Computed values

O interstitial defect in amorphous InGaZnO4, at a site where it rests at charge 0 as a peroxide ion, with O bonded to Zn at 2.05 Å, Ga at 2.07 Å, and O bonded to Ga at 1.95 Å, Zn at 2.10 Å, In at 2.28 Å, Fermi level at the conduction band minimum, against ½O2 by hybrid DFT (HSE06) (remark: a learned potential made the glass; not checked against measurements, and a related check on crystals missed; one site in one model) => E_f (q = 0) 1.12 eV, E_f (q = -2) -1.16 eV
Ru(0001) with adsorbed SiHCl2 by r2SCAN+rVV10//rev-vdW-DF2 (remark: the same calculation in rev-vdW-DF2 missed its lab check) => ΔE_form with HCl, SiH4 and H2 gases as the energy reference -4.42 eV
cyclo[CCH(O)CCHCHCH] adsorbed on Mo(111) by optB88-vdW//rev-vdW-DF2 (remark: the same calculation in rev-vdW-DF2 missed its lab check) => ΔE_form with H2O, CH4 and H2 gases as the energy reference 5.01 eV
F-precovered Ir(111) (11.6 F per nm²) with adsorbed HCOO, 1.03 nm² cell by rev-vdW-DF2 (remark: this method missed its lab check on clean surfaces) => ΔE_form with H2O, CH4 and H2 gases as the energy reference 0.61 eV, adsorption energy relative to that on the clean surface (positive = destabilized) -0.50 eV